DFT results

We ran PBEsol+D3(BJ)-ATM on YAlO3 (Imma, No. 74) and found that its lowest optical phonon frequency at Γ (imaginary shown as negative) is 117.3 1/cm.
When breithauptite (NiSb) (P63/mmc, No. 194) ((0001) biaxial strain, ε = +2%) is calculated with r²SCAN, the average DOS within approximately ±0.2 eV of the Fermi level is 0.527 states/eV per atom, the ⟨v_F⟩ is 5.941 10⁵ m/s, the strain-induced change in total energy is 9.185 meV atom⁻¹ and the average in-plane stress (tensile positive) is 4.026 GPa.
We ran SevenNet-0 (machine-learned potential) on K2TiTeO6 (Amm2, No. 38) and found that its lowest optical phonon frequency at Γ (imaginary shown as negative) is 128.7 1/cm.
We ran PET-MAD-S 1.6 (machine-learned potential) on Si4CGe3 (Pm, No. 6) (+1.2% strain applied along the [001] axis) and found that its strain-induced change in total energy is 1.770 meV atom⁻¹ and its uniaxial stress (tension positive) is 2.503 GPa.